DD-PBE0 on HSE06 geometries gives a Tc-for-Al substitution in alpha-Al<sub>2</sub>O<sub>3</sub> (charge 0, spin 1, about C1 symmetry, nucleus: O with 3 Al at 1.83 to 1.98 Å and 1 Tc at 2.00 Å, 2.0 Å from the atom with the most spin) an isotropic ¹⁷O hyperfine coupling a of -0.77 MHz, an axial ¹⁷O hyperfine coupling b (A∥ = a + 2b) of 3.03 MHz, a quadrupole coupling eQVzz/h of ¹⁷O of 2.72 MHz and a net spin on the atom (in its Voronoi cell) of 0.081 electrons.

r2SCAN on HSE06 geometries predicts that the W-La pair (W<sub>Hf</sub>–La<sub>Zr</sub>) in HfZrO<sub>4</sub> (No. 7) (polar orthorhombic phase, Hf and Zr in alternate (001) planes, charge -2, spin 3/2, about C1 symmetry, nucleus: O with 2 Zr at 2.01 to 2.14 Å and 1 W at 2.06 Å, 2.06 Å from the atom with the most spin) (remark: in a test radical the isotropic part was over 25% off the all-electron value) has an isotropic ¹⁷O hyperfine coupling a of -7.37 MHz and an axial ¹⁷O hyperfine coupling b (A∥ = a + 2b) of 1.99 MHz.

HSE gives F on O's site next to Mg on Hf's site in monoclinic HfO2 (P21/c) (charge 0, spin 1/2, on the O site with 3 Hf at a mean 2.08 Å, about C1 symmetry, nucleus: O with 3 Hf at 2.03 to 2.16 Å, 2.88 Å from the atom with the most spin) (remark: this charge is never the stable one) an isotropic ¹⁷O hyperfine coupling a of -4.80 MHz, an axial ¹⁷O hyperfine coupling b (A∥ = a + 2b) of -5.28 MHz, a quadrupole coupling eQVzz/h of ¹⁷O of -0.99 MHz, a field-gradient asymmetry η of 0.60, a net spin on the atom (in its Voronoi cell) of 0.029 electrons and a net s spin on the atom (in its PAW sphere) of 0.001 electrons.

r2SCAN on HSE06 geometries gives an Ag-for-Zr substitution in baddeleyite (ZrO<sub>2</sub>) (charge -2, spin 1/2, about C1 symmetry, nucleus: O with 4 Zr at 2.12 to 2.28 Å, 4.49 Å from the atom with the most spin) (remark: in a test radical the isotropic part was over 25% off the all-electron value) an isotropic ¹⁷O hyperfine coupling a of -5.13 MHz and an axial ¹⁷O hyperfine coupling b (A∥ = a + 2b) of -2.40 MHz.